crystal	space group	method	result
LiB15	Imma	r2SCAN	⟨q_Bader⟩(Li) 0.91 e; ⟨q_Bader⟩(B) -0.06 e
NiV2O4(SeO3)2	P-1	r2SCAN+U shifted to the HSE06 gap	n_∞ 2.25; high-frequency dielectric constant 5.06; index of refraction at 589 nm 2.37; Δn (long-wavelength limit) 0.237; double refraction for 589 nm light 0.304; constringence 13
Rh4Hf3Mg	R-3m	r2SCAN	principal component of the electric field gradient at the magnesium site 0.19 ×10²¹ V/m²; asymmetry parameter of the electric field gradient at Mg 0.00; magnitude of the Mg quadrupole coupling constant 0.892 MHz; highest ν_NQR(Mg) 0.268 MHz
Rb3FeP2O8	C2/m	r2SCAN+U	per-atom electron population of the occupied O(2p) states 5.1; mean energy of the filled oxygen 2p states measured from the valence band edge -2.53 eV
HgSr2O2Br2	C2/m	r2SCAN	formation energy from the elements -2.16 eV/atom
Cs3CaSn2Br9	P-3m1	r2SCAN+rVV10	minimum calcium–bromine bond distance d_min 2.83 angstrom; minimum tin–bromine bond distance d_min 2.88 angstrom; minimum cesium–bromine bond distance d_min 4.04 angstrom
La2WO6	P2/c	HSE06	calculated E_g 4.72 eV
MoCs2Cl6	Fm-3m	HSE06	calculated smallest direct band-gap energy E_g,dir 1.65 eV